Calculated properties

Formula	Symmetry	System	Method	Remark	⁷⁵As isotropic hyperfine coupling constant a$_{iso}$ [MHz]	⁷⁵As anisotropic HFCC (A∥ − A$_{iso}$)/2 [MHz]
zinc-blende gallium monoarsenide	F$\bar{4}$3m	Ga$_\text{As}$–V$_\text{As}$ center, charge +2, spin 1/2, about Cs symmetry, nucleus: As with 4 Ga at 2.39 to 2.47 Å, 3.98 Å from the atom with the most spin, mean of 2 alike	HSE06	probably depends on the cell's size; the isotropic part lacks core polarization; in a test radical the isotropic part was over 25% off the all-electron value	6.26	6.18